DFT results

With DFT (r2SCAN), we obtain for the Sc-Mg-Ag compound ScMg2Ag [Cmcm] a 450 nm reflectance of 47 %, a 550 nm reflectance of 64 %, a 633 nm reflectance of 70 % and a 650 nm reflectance of 70 %. With r2SCAN+U, we obtain for rubidium lithium plutonium bromide (Rb2LiPuBr5) [Cmc21] a 4p orbital population per Rb atom (occupied states) of 6.0, an occupied Rb 4p band center relative to the valence band maximum of -12.84 eV, a 6d orbital population per Pu atom (occupied states) of 1.1, an occupied Pu 6d band center relative to the valence band maximum of -5.36 eV, a 5f orbital population per Pu atom (occupied states) of 6.0 and an occupied Pu 5f band center relative to the valence band maximum of -0.42 eV. With DFT (r2SCAN), we obtain for the Y-Sc compound Y4Sc5 [Fmmm] a d(log moment)/d(log volume) of 0.84 and a hydrostatic bulk modulus of 44.6 GPa. With r2SCAN+rVV10 shifted to the HSE06 gap, we obtain for SrCa2Cl6 [P-31m] an E_onset (direct absorption, α = 1/μm) of 7.14 eV, a calculated optical absorption onset relative to Eg of 0.16 eV, an E_onset (direct absorption, α = 10/μm) of 7.50 eV, a linear absorption coefficient (direct transitions, 589 nm) of 0.00 per μm and a maximum theoretical PV efficiency for a 0.5-micrometer-thick absorber (direct absorption only) of 0.0 %. With r2SCAN shifted to the HSE06 gap, we obtain for Sr2CaCu2O4Cl2 [I4/mmm] a RI (long-wavelength limit) of 2.12, a high-frequency dielectric constant ε∞ of 4.49, a real part of the complex refractive index at 589 nm of 2.26, an optical anisotropy Δn in the long-wavelength limit of 0.403, a birefringence Δn at 589 nm of 0.568 and an E_onset (direct absorption, α = 1/μm) of 3.47 eV. Calculations on cobalt indium titanium telluride (CoInTiTe3) [P21/m] with r2SCAN+rVV10 yield an E_hull of 122 meV/atom, a cohesive energy of 3.78 eV per atom, a mass per unit volume of 6.40 g/cm3 and a formation energy with SOC of -0.431 eV per atom. With DFT (r2SCAN), we obtain for Cr5Ga [Cmmm] a mean Cr Bader volume of 12.9 Å^3 and a mean Ga Bader volume of 15.4 Å^3. With DFT (r2SCAN), we obtain for the Ni-Ir compound NiIr [R-3m] a Ni-projected spin moment magnitude from a calculation with spin-orbit coupling of 0.84 μB, an Ir-projected spin moment magnitude from a calculation with spin-orbit coupling of 0.37 μB and a net spin moment μS from a spin-orbit calculation of 1.16 μB per formula unit. Calculations on magnesium mercury selenide (MgHgSe2) [Cm] with r2SCAN+rVV10 shifted to the HSE06 gap yield an index of refraction for b-polarized light (589 nm) of 2.67, a refractive index at 589 nm at 33° to the c axis of 2.78 and a principal refractive index at 589 nm (56° from a) of 3.89. Calculations on mercury manganese telluride (Hg2MnTe3) [P3m1] with r2SCAN+rVV10 yield a largest local spin moment inside an integration sphere of 4.36 μB. With r2SCAN+rVV10, we obtain for C [Immm] a DOS effective mass m*_DOS (holes) of 1.0 m_0, an effective density of states in the valence band at 300 K of 2.6e+19 cm⁻³ and an energy offset between the first and second valence bands of 0.02 eV. With DFT (r2SCAN), we obtain for Zn5Ga2 [Ibam] an unscreened Drude plasma frequency ħω_p of 7.69 eV, a lowest principal unscreened plasma frequency of 7.13 eV, a lowest bulk plasmon energy of 12.72 eV, a plasmonic quality factor −ε1/ε2 at 633 nm of 1.5, an opaque-surface solar absorptance α_sol of 15 % and a visible light transmittance of a 10 nm film of 10 %.